First-principles data

formula & space group & system & experimental value & theory & remark & result \\
\hline
V₁₂Al₃Ge & #47 & Ga(Al) (site 2 of 2), 1 in 6 & - & r2SCAN-L & - & DOS within ~0.4 eV of EF 1.352 states/eV per atom \\
FePt₃Ni₄ & #71 & (010)-oriented surface, 7.5 Å film & - & r2SCAN+rVV10 & doubtful: it includes the strain energy of another functional's geometry & E_surf 2.66 J m-2 \\
FeCo₃Ga₂ & #123 & (110)-oriented surface, 6.0 Å film & - & HSE12s & - & calculated VBM–CBM gap 0.00 eV \\
Ba₃Sc₂O₇ & #139 & V(Ba) (q = 0) (12-fold site), 24-atom cell, from the pure elements & - & LDA & doubtful: it includes the strain energy of another functional's geometry & E_f 10.15 eV \\
ZrNb3O6 & R-3 & - & - & HSE06 & - & unit-cell edge length a 8.150 angstrom; c-axis lattice parameter 14.51 angstrom \\
Sr₂MgRh₄As₃ & #21 & - & - & PBEsol & - & DOS within ~0.4 eV of EF 0.544 states/eV per atom \\
V4Pt5Au & P4/mmm & - & - & r²SCAN & - & DOS within ~0.2 eV of EF 0.645 states/eV per atom \\
UGeO4 & I41/a & - & - & LDA (VWN) & - & net magnetization 0.33 μB per atom \\
HfTiGe₄ & #12 & (110)-oriented surface, 8.9 Å film & - & HSEsol & - & calculated VBM–CBM gap 0.00 eV \\
Hf₃ZrO & #221 & S(O), 1 in 8 & - & r2SCAN+D3(BJ)-ATM & - & DOS within ~0.4 eV of EF 0.673 states/eV per atom \\
MnZn2WO6 & R3 & neutral F interstitial, 40-atom cell & - & r²SCAN & not the ground state & calculated occupied-unoccupied gap 0.227 eV \\
Ti2Ni2GeSi & Pmc21 & (110) surface, 9.7 Å film & - & HSE06 & - & DOS within ~0.2 eV of EF 0.457 states/eV per atom \\
GeBi₂Te₄ & #166 & Cd(Bi), 1 in 8 & undoped GeBi2Te4 (R-3m): band gap = 0.2 eV (0 K) & rVV10 & - & calculated widest gap in the density of states around EF 0.616 eV; calculated occupied-unoccupied gap 0.000 eV \\
NbWMo₂ & #216 & (110)-oriented surface, 4.5 Å film & - & PBEsol & - & E_surf 3.04 J m-2 \\
Pt₃Pd₇ & #2 & Au(Pd) (site 1 of 4), 1 in 21 & - & HSE06 & - & DOS within ~0.4 eV of EF 1.096 states/eV per atom \\
MgTiZn₂ & #225 & - & - & PBEsol & - & formation enthalpy -0.11 eV atom⁻¹ \\
BaAu₄As₂ & #12 & (100)-oriented surface, 12.0 Å film & - & AM05 & - & calculated VBM–CBM gap 0.00 eV \\
RuRh₂Pt & #119 & (100)-oriented surface, 3.8 Å film & - & HSE06 & - & DOS within ~0.2 eV of EF 1.156 states/eV per atom \\
Ga₈As₃Sb₅ & #38 & V(Ga) (q = 0) (site 2 of 6), 32-atom cell & - & HSE06 & - & calculated widest gap in the density of states around EF 0.445 eV; calculated occupied-unoccupied gap 0.000 eV \\
TiTa₂VSi₈ & #5 & v(Si) (q = 0) (next to 2 Si, 2 Ti and 2 V), 36-atom cell & - & r²SCAN & - & DOS within ~0.4 eV of EF 0.380 states/eV per atom \\
Hf₂Zr₅NbN₈ & #10 & Bi(Hf), 1 in 4 & - & r2SCAN+SOC & - & DOS within ~0.4 eV of EF 0.297 states/eV per atom \\
PdAg₁₅ & #187 & Agᵢ (q = 0), 32-atom cell & - & r²SCAN & - & DOS within ~0.4 eV of EF 0.272 states/eV per atom \\
PdSnS₄ & #12 & Sn(Pd) (q = 0), 36-atom cell & - & DD-PBE0 & - & calculated widest gap in the density of states around EF 1.048 eV; calculated occupied-unoccupied gap 1.048 eV \\
KAuBr₃ & #12 & (100)-oriented surface, 10.8 Å film & - & optB88-vdW & - & IP 5.75 eV \\
Mn₂CoGe & #216 & Pd(Co), 1 in 8 & - & r²SCAN & doubtful: the cells may be in different spin or electronic states, so their differences needn't come from the stated change & DOS within ~0.4 eV of EF 0.531 states/eV per atom; spin polarisation near the Fermi level -10.91 %; net spin magnetic moment per cell 55.66 μB; largest atomic spin magnetic moment 3.760 μB \\
Zn3Al & R-3m & (11-20) surface, 5.6 Å film & - & LDA & doubtful: it includes the strain energy of another functional's geometry & E_surf 1.42 J m-2 \\
CoNi₂Zn & #166 & - & - & LDA & - & net magnetization 0.63 μB per atom \\
hafnium trisulphide & #11 & - & optical gap = 1.95 eV (ZrSe3 type, diffuse reflectance spectroscopy) & HSE06+D3(BJ) & - & calculated widest gap in the density of states around EF 1.975 eV; calculated occupied-unoccupied gap 1.975 eV \\
Zr₃Co₄Ge₂Si₂ & #71 & Co(Ge) (q = 0), 33-atom cell, from the pure elements & - & optB88-vdW & doubtful: it includes the strain energy of another functional's geometry & E_f 1.41 eV \\
Pd2Si & P31m & Bi substituting for Pd (4-fold site), 1 in 18 & - & BLYP & doubtful: it includes the strain energy of another functional's geometry & substitutional energy 3.10 eV \\
Sr₂Pt₄Ga₃As & #21 & Ni(Pt) (site 1 of 3), 1 in 12 & - & r²SCAN & - & substitutional energy 1.27 eV \\
TlO₃Cl & #160 & - & - & GW (G₀W₀@r2SCAN) & - & calculated Eg^dir 6.529 eV \\